DFT results

compound; symmetry; theory; Co quadrupolar coupling magnitude [MHz]; highest NQR transition frequency for Co [MHz]; principal component of the electric field gradient at the silver site [×10²¹ V/m²]; Ag-site field-gradient asymmetry parameter
tetragonal Hf2Co2Ag; P4/mbm, tetragonal; r2SCAN meta-GGA; 30.5; 6.40; 14.6; 0.00